Ag at the Σ27 (115)[1-10] symmetric tilt grain boundary in fcc Cu, 1.0 solute atoms per nm² by PBEsol (remark: the same calculation in r2SCAN missed its lab check; may depend on the cell's size) => lowest segregation energy E$_{seg}$,min with respect to the most stable solute site in bulk Cu (negative if bound) -0.48 eV